Computed values

Formula; Space group; System; Method; Remark; Result
rhombohedral F6 Mo1 Sb1; R-3, No. 148; -; HSE06; doubtful: it relaxed to a cell whose proportions differ from the given one's by over 8%; calculated band gap 3.61 eV
Bi2ScAlO6; R3; -; PBEsol; -; "mean electronic relative permittivity 6.247; long-wavelength refractive index (mean over directions) 2.499; birefringence (extraordinary less ordinary index) -0.072"
orthorhombic Ge1 Pd2 Si1; Pmc21, No. 26; using the Ni2GeSi cell parameters; LDA; -; density of states within about 0.2 eV of the Fermi level 0.178 states/eV per atom
orthorhombic Ni1 Pd1 Ti4; Cmmm, No. 65; -; EAM (force field); -; volume 16.4 Å³ per atom
tetragonal Al1 In1 Sb2; P-4m2, No. 115; -1.6% isotropic strain within the (001) plane; r2SCAN; -; volume 31.7 Å³ per atom
rhombohedral Co1 F6 Ga1; R-3, No. 148; -; r2SCAN; without LO-TO splitting; highest zone-center phonon 641 cm⁻¹
orthorhombic Ge1 S2; Fdd2, No. 43; uniaxial [010] strain of -1.6%; PBEsol; -; lowest optical phonon at the zone centre (negative if imaginary) 28.33 cm⁻¹
monoclinic Li2 Se4 Sn1 Th1; P2/m, No. 10; -3% isotropic strain within the (001) plane; rVV10; -; volume 24.5 Å³ per atom
tetragonal Pd2 Sc1 Zn3; P4mm, No. 99; -; AM05; -; density of states within about 0.4 eV of the Fermi level 0.451 states/eV per atom
orthorhombic In1 Li1 S1 Se1; I212121, No. 24; -; vdW-DF3-opt2; -; formation energy -0.96 eV per atom
trigonal As2 Ca1 Mg2 O8; P-3, No. 147; using the CaMg2P2O8 cell parameters; HSE06; -; calculated band gap 5.99 eV
trigonal C1 Ge5 Si2; P3m1, No. 156; -; LDA; -; density of states within about 0.2 eV of the Fermi level 0.095 states/eV per atom